DFT results

initially bare HfO2(-111) (monoclinic phase) + 1.5 HBr/nm² adsorbed (in-plane supercell area: 1.31 nm2) was studied in r2SCAN+rVV10, where its mean Bader charge before the modification (surface O bonded to 1 H of the added atoms) equals -1.25 e, its mean Bader charge after the modification (surface O bonded to 1 H of the added atoms) equals -1.29 e, its mean length of the intact back bonds to Hf before the modification (surface O bonded to 1 H of the added atoms) equals 1.968 Å and its mean length of the intact back bonds to Hf after the modification (surface O bonded to 1 H of the added atoms) equals 2.162 Å.
initially bare Si0.5Ge0.5(100), with buckled dimers (p(2×2)), after adsorbing 4.9 HCl per nm² (in-plane supercell area: 1.23 nm2) was studied in r2SCAN+rVV10 (remark: a rebuilt layer, which a real surface needn't reach; one random arrangement of the alloy), where its mean Bader charge before the modification (lifted surface Si bonded to 3 Cl of the added atoms) equals 0.21 e and its mean Bader charge after the modification (lifted surface Si bonded to 3 Cl of the added atoms) equals 2.26 e.
initially clean MgO(100) with 11.4 adsorbed HF molecules per nm² (in-plane supercell area: 1.41 nm2) was studied in r2SCAN+rVV10 (remark: a rebuilt layer, which a real surface needn't reach), where its mean Bader charge before the modification (surface O bonded to 1 H of the added atoms) equals -1.74 e, its mean Bader charge after the modification (surface O bonded to 1 H of the added atoms) equals -1.50 e, its mean length of the intact back bonds to Mg before the modification (surface O bonded to 1 H of the added atoms) equals 2.104 Å and its mean length of the intact back bonds to Mg after the modification (surface O bonded to 1 H of the added atoms) equals 2.126 Å.
Within r2SCAN+rVV10, initially clean Cu(111) after adsorption of 6.1 I atoms per nm² (in-plane supercell area: 0.66 nm2) is found to have a mean Bader charge before the modification (surface Cu bonded to 1 I of the added atoms) of -0.03 e, a mean Bader charge after the modification (surface Cu bonded to 1 I of the added atoms) of 0.08 e, a mean length of the intact back bonds to Cu before the modification (surface Cu bonded to 1 I of the added atoms) of 2.513 Å and a mean length of the intact back bonds to Cu after the modification (surface Cu bonded to 1 I of the added atoms) of 2.512 Å.
AlN(10-10), with one OH on each top Al and one H on each top N, after replacing 1.1 OH per nm² by Cl (in-plane supercell area: 0.93 nm2) was studied in r2SCAN+rVV10 (remark: the starting surface has a lower form), where its mean Bader charge before the modification (surface Al bonded to 1 Cl of the added atoms) equals 2.52 e, its mean Bader charge after the modification (surface Al bonded to 1 Cl of the added atoms) equals 2.50 e, its mean length of the intact back bonds to N before the modification (surface Al bonded to 1 Cl of the added atoms) equals 1.893 Å and its mean length of the intact back bonds to N after the modification (surface Al bonded to 1 Cl of the added atoms) equals 1.882 Å.
Si(111), with one H on each top Si atom, after replacing 7.8 H per nm² by Br (1.15 nm² cell) was studied in r2SCAN+rVV10, where its mean Bader charge before the modification (surface Si bonded to 1 Br of the added atoms) equals 0.67 e, its mean Bader charge after the modification (surface Si bonded to 1 Br of the added atoms) equals 0.61 e, its mean length of the intact back bonds to Si before the modification (surface Si bonded to 1 Br of the added atoms) equals 2.346 Å and its mean length of the intact back bonds to Si after the modification (surface Si bonded to 1 Br of the added atoms) equals 2.348 Å.
Within r2SCAN+rVV10, a rutile-type SnO2(110) slab with 1.6 HCl per nm² adsorbed on its originally bare surface (in-plane supercell area: 1.29 nm2) (remark: sensitive to the slab's thickness) is found to have a mean Bader charge before the modification (surface Sn bonded to 1 Cl of the added atoms) of 2.53 e, a mean Bader charge after the modification (surface Sn bonded to 1 Cl of the added atoms) of 2.52 e, a mean length of the intact back bonds to O before the modification (surface Sn bonded to 1 Cl of the added atoms) of 2.035 Å and a mean length of the intact back bonds to O after the modification (surface Sn bonded to 1 Cl of the added atoms) of 2.084 Å.
Within r2SCAN+rVV10, restructured a-SiO2 with F after adsorption of 5.5 HF molecules per nm² (in-plane supercell area: 1.45 nm2) (remark: a rebuilt layer, which a real surface needn't reach; one patch of a glass that a learned potential made) is found to have a mean Bader charge before the modification (surface O bonded to 1 H of the added atoms) of -1.68 e, a mean Bader charge after the modification (surface O bonded to 1 H of the added atoms) of -1.50 e, a mean length of the intact back bonds to Si before the modification (surface O bonded to 1 H of the added atoms) of 1.614 Å and a mean length of the intact back bonds to Si after the modification (surface O bonded to 1 H of the added atoms) of 1.593 Å.